DFT results

formula & system & method & remark & result \\
\hline
SiO2 on 4H-SiC(1-100) & Si on C's site (charge 0; 0.2 Å into the amorphous SiO2 from the interface; nearest its centre are Si at 0.0 Å, O at 1.6 Å and Si at 2.2 Å) in a stack & PBEsol on HSE06 geometries & atoms' shifts narrowly missed their lab check; one small model of the interface & initial-state O 1s binding-energy shift caused by the defect (one atom 3.2 Å from the defect's centre) -0.17 eV; initial-state C 1s binding-energy shift caused by the defect (mean over 2 atoms 3.3 Å from the defect's centre, the lower in value of 2 sorts there) -0.10 eV; initial-state C 1s binding-energy shift caused by the defect (mean over 3 atoms 3.3 Å from the defect's centre, the higher in value of 2 sorts there) -0.05 eV; initial-state O 1s binding-energy shift caused by the defect (one atom 3.3 Å from the defect's centre) 0.13 eV; initial-state C 1s binding-energy shift caused by the defect (one atom 3.4 Å from the defect's centre) 0.17 eV; initial-state C 1s binding-energy shift caused by the defect (one atom 3.5 Å from the defect's centre) 0.06 eV \\
amorphous HfO2 between TaN(001) electrodes with 4.8 more O per nm² & Al on Ta's site (in the electrode's outer plane; nearest its centre are Al at 0.0 Å, O at 1.8 Å and N at 1.9 Å) in a stack & PBEsol on r2SCAN geometries & atoms' shifts narrowly missed their lab check; one small model of the interface; the stack has a lower, rebuilt form & initial-state O 1s binding-energy shift caused by the defect (one atom 1.8 Å from the defect's centre) -0.37 eV; initial-state N 1s binding-energy shift caused by the defect (one atom 1.9 Å from the defect's centre) -0.58 eV; initial-state N 1s binding-energy shift caused by the defect (one atom 2.0 Å from the defect's centre) -0.44 eV; initial-state N 1s binding-energy shift caused by the defect (one atom 2.1 Å from the defect's centre) -0.30 eV; initial-state N 1s binding-energy shift caused by the defect (one atom 2.2 Å from the defect's centre) -0.39 eV; initial-state N 1s binding-energy shift caused by the defect (one atom 2.7 Å from the defect's centre) -0.23 eV \\
SiO₂/Si₀.₇₅Ge₀.₂₅(001) stack with the Si₀.₇₅Ge₀.₂₅ coherently strained to silicon & Si dangling bond (backed by two Si and one Ge, a model of the Pb1 centre) with added OH (charge 0; 0.2 Å into the amorphous SiO2 from the interface; nearest its centre are O at 0.5 Å, H at 1.0 Å and Si at 1.3 Å) in a stack & PBEsol on HSE06 geometries & atoms' shifts narrowly missed their lab check; one small model of the interface; the alloy is an ordered stand-in & initial-state O 1s binding-energy shift caused by the defect (one atom 3.5 Å from the defect's centre, the higher in value of 2 sorts there) -0.04 eV; initial-state O 1s binding-energy shift caused by the defect (one atom 3.9 Å from the defect's centre) -0.01 eV; initial-state O 1s binding-energy shift caused by the defect (one atom 4.2 Å from the defect's centre) -0.02 eV; initial-state O 1s binding-energy shift caused by the defect (one atom 4.3 Å from the defect's centre) 0.09 eV; initial-state O 1s binding-energy shift caused by the defect (one atom 4.6 Å from the defect's centre) 0.10 eV; initial-state Si 2p binding-energy shift caused by the defect (one atom 4.6 Å from the defect's centre) 0.03 eV \\
HfO₂ on SiO₂ (both amorphous) & interstitial H (charge +1; 0.9 Å into the amorphous SiO2 from the interface; nearest its centre are H at 0.0 Å, O at 1.0 Å and O at 1.7 Å) in a stack & PBEsol on HSE06 geometries & atoms' shifts narrowly missed their lab check; one small model of the interface & initial-state O 1s binding-energy shift caused by the defect (mean over 2 atoms 2.9 Å from the defect's centre, the higher in value of 2 sorts there) 0.58 eV; initial-state Hf 4f binding-energy shift caused by the defect (one atom 3.0 Å from the defect's centre) 0.48 eV; initial-state Si 2p binding-energy shift caused by the defect (one atom 3.0 Å from the defect's centre) 0.52 eV; initial-state O 1s binding-energy shift caused by the defect (one atom 3.2 Å from the defect's centre) 0.28 eV; initial-state O 1s binding-energy shift caused by the defect (one atom 3.3 Å from the defect's centre) 0.22 eV; initial-state O 1s binding-energy shift caused by the defect (one atom 3.4 Å from the defect's centre) 0.41 eV \\
ZrO₂ on Al₂O₃ (both amorphous) & O vacancy (charge +2; 2.0 Å into the amorphous Al2O3 from the interface; nearest its centre are O at 1.8 Å, Al at 2.0 Å and Al at 2.0 Å) in a stack & PBEsol on HSE06 geometries & atoms' shifts narrowly missed their lab check; one small model of the interface; includes a wider rearrangement of the stack & initial-state O 1s binding-energy shift caused by the defect (one atom 1.8 Å from the defect's centre) 1.09 eV; initial-state Al 2p binding-energy shift caused by the defect (mean over 2 atoms 2.0 Å from the defect's centre) 0.27 eV; initial-state O 1s binding-energy shift caused by the defect (one atom 2.0 Å from the defect's centre, the lower in value of 2 sorts there) 0.16 eV; initial-state O 1s binding-energy shift caused by the defect (one atom 2.0 Å from the defect's centre, the higher in value of 2 sorts there) 0.42 eV; initial-state Al 2p binding-energy shift caused by the defect (one atom 2.2 Å from the defect's centre) 0.18 eV; initial-state O 1s binding-energy shift caused by the defect (one atom 2.3 Å from the defect's centre) 0.72 eV \\
SiO₂ on InGaZnO₄ (both amorphous) & Ga vacancy with added 2 H (charge +1; 2.1 Å into the amorphous InGaZnO4 from the interface; nearest its centre are H at 1.0 Å, H at 1.2 Å and O at 1.7 Å) in a stack & PBEsol on HSE06 geometries & atoms' shifts narrowly missed their lab check; one small model of the interface; includes a wider rearrangement of the stack; an unsure alignment; atoms move off their sites & initial-state O 1s binding-energy shift caused by the defect (one atom 3.6 Å from the defect's centre) 0.32 eV; initial-state Zn 2p binding-energy shift caused by the defect (one atom 3.6 Å from the defect's centre) 0.35 eV; initial-state Ga 2p binding-energy shift caused by the defect (one atom 3.6 Å from the defect's centre) 0.09 eV; initial-state In 3d binding-energy shift caused by the defect (one atom 3.7 Å from the defect's centre, the lower in value of 2 sorts there) 0.03 eV; initial-state In 3d binding-energy shift caused by the defect (one atom 3.7 Å from the defect's centre, the higher in value of 2 sorts there) 0.59 eV; initial-state O 1s binding-energy shift caused by the defect (one atom 3.8 Å from the defect's centre) -0.33 eV \\
SiO2 on Si(001) & regular Si-Si bond with added 2 H (charge 0; 1.2 Å into the amorphous SiO2 from the interface; nearest its centre are Si at 1.2 Å, H at 1.3 Å and O at 1.5 Å) in a stack & PBEsol on HSE06 geometries & atoms' shifts narrowly missed their lab check; one small model of the interface & initial-state O 1s binding-energy shift caused by the defect (one atom 5.0 Å from the defect's centre) 0.02 eV; initial-state Si 2p binding-energy shift caused by the defect (one atom 5.2 Å from the defect's centre, the lower in value of 2 sorts there) -0.16 eV; initial-state Si 2p binding-energy shift caused by the defect (one atom 5.2 Å from the defect's centre, the higher in value of 2 sorts there) 0.03 eV \\
HfO₂ on In₂O₃ (both amorphous) & O vacancy with 2 N in place of 2 O beside it (charge +6; 1.3 Å into the amorphous In2O3 from the interface; nearest its centre are O at 2.1 Å, In at 2.3 Å and O at 2.4 Å) in a stack & PBEsol on HSE06 geometries & atoms' shifts narrowly missed their lab check; one small model of the interface; includes a wider rearrangement of the stack; an unsure alignment; atoms move off their sites & initial-state O 1s binding-energy shift caused by the defect (one atom 3.2 Å from the defect's centre) 0.39 eV; initial-state O 1s binding-energy shift caused by the defect (one atom 3.3 Å from the defect's centre) 3.76 eV; initial-state O 1s binding-energy shift caused by the defect (one atom 3.7 Å from the defect's centre) 0.14 eV; initial-state O 1s binding-energy shift caused by the defect (one atom 4.2 Å from the defect's centre) 0.45 eV; initial-state Hf 4f binding-energy shift caused by the defect (one atom 4.4 Å from the defect's centre) 0.11 eV; initial-state In 3d binding-energy shift caused by the defect (one atom 4.4 Å from the defect's centre) 0.94 eV \\